DFT results

Formula, Case, Functional, Remark, Free-surface segregation energy from a substitutional site in bulk Ru (negative if bound) (solute left where the cleavage finds it) [eV]
Ni atom at the [1-100]-axis symmetric tilt grain boundary on the (11-23) plane of hcp Ru, one solute atom per 0.83 nm², DFT (r2SCAN), not checked against measurements; the host has moments that may be an artifact, -0.80